{"compound": "ZnTiN2", "space_group": "I-42d", "method": "DFT-r2SCAN", "magnitude of the Ti quadrupole coupling constant [MHz]": 7.98, "highest Ti NQR frequency [MHz]": 1.71, "Vzz(N) [×10²¹ V/m²]": -2.45, "(Vxx − Vyy)/Vzz at the N site": 0.52, "magnitude of the N quadrupole coupling constant [MHz]": 1.21, "highest N NQR frequency [MHz]": 1.07}
{"compound": "TiCr₆P₄", "space_group": "P6̄m2", "method": "DFT-r2SCAN", "density of states at the Fermi level [per eV per atom]": 0.40}
{"compound": "Na3Tl3RuO8", "space_group": "C2/m", "method": "DFT-r2SCAN", "Ru atomic magnetic moment μ(Ru) [μ_B]": 1.22}
{"compound": "Rb₂NaP", "space_group": "P6₃/mmc", "method": "r2SCAN+rVV10 shifted to the HSE06 gap", "n(E ⊥ c) at 589 nm": 3.39, "index of refraction along c at a wavelength of 589 nm": 3.13}